HSE06 run on Cs2NaMnH6 [P-3m1], 120° spin-spiral state finished: theoretical bandgap = 2.57 eV
PBEsol run on LaBaO2Br [I4mm] finished: theoretical minimum direct band gap = 3.516 eV